Computed values

When AlSb (F4̄3m, No. 216) (+1.5% uniaxial strain along [110]) is calculated with SevenNet-0 (machine-learned potential), the ΔE vs. the undeformed cell is 1.001 meV per atom and the longitudinal stress in uniaxial tension (+) or compression (−) is 0.696 GPa. We ran non-SCC DFTB (tight binding) on stishovite (SiO₂) (+2% uniaxial strain along [110]) and found that its ΔE vs. the undeformed cell is 5.565 meV per atom and its longitudinal stress in uniaxial tension (+) or compression (−) is 11.61 GPa. When half-Heusler ZnLiP (-2.25% uniaxial strain along [111], other dimensions held) is calculated with PBEsol, the ΔE vs. the undeformed cell is 4.086 meV per atom and the longitudinal stress in uniaxial tension (+) or compression (−) is -3.616 GPa. When δ-TiN (+2.4% uniaxial strain along [001]) is calculated with MEAM (force field), the ΔE vs. the undeformed cell is 9.647 meV per atom and the longitudinal stress in uniaxial tension (+) or compression (−) is 13.08 GPa. We ran MACE-MPA-0 (machine-learned potential) on GaB₂N₂P (I4̄m2, No. 119) (+2.4% biaxial strain in the (001) plane) and found that its ΔE vs. the undeformed cell is 5.694 meV per atom and its average in-plane stress (tensile positive) is 4.002 GPa. When matlockite-type CaFCl (-1.5% biaxial strain in the (001) plane) is calculated with PBEsol, the ΔE vs. the undeformed cell is 2.188 meV per atom and the average in-plane stress (tensile positive) is -1.288 GPa. When SnSi₅ (I4̄m2, No. 119) (+3% biaxial strain in the (001) plane) is calculated with GFN1-xTB (tight binding), the ΔE vs. the undeformed cell is 13.81 meV per atom and the average in-plane stress (tensile positive) is 3.068 GPa. We ran PET-MAD-S 1.6 (machine-learned potential) on PbFCl-type LaSF (+3% biaxial strain in the (001) plane) and found that its ΔE vs. the undeformed cell is 14.41 meV per atom and its average in-plane stress (tensile positive) is 3.736 GPa. We ran MACE-MPA-0 (machine-learned potential) on ferroelectric NaNO₂ (+1% biaxial strain in the (010) plane) and found that its ΔE vs. the undeformed cell is 0.355 meV per atom and its average in-plane stress (tensile positive) is 0.389 GPa. When ScAlN2 (R-3m) (+0.8% biaxial strain in the (0001) plane) is calculated with PET-OMAD-S+D3(BJ) (machine-learned potential), the ΔE vs. the undeformed cell is 2.062 meV per atom and the average in-plane stress (tensile positive) is 4.287 GPa. We ran PET-MAD-S 1.6+D3(BJ) (machine-learned potential) on hexagonal H₂CdO₂ (-2.4% biaxial strain in the (0001) plane) and found that its ΔE vs. the undeformed cell is 5.636 meV per atom and its average in-plane stress (tensile positive) is -3.939 GPa. We ran PET-OMAD-S (machine-learned potential) on wurtzite BP (+2% biaxial strain in the (0001) plane) and found that its ΔE vs. the undeformed cell is 11.90 meV per atom and its average in-plane stress (tensile positive) is 7.939 GPa.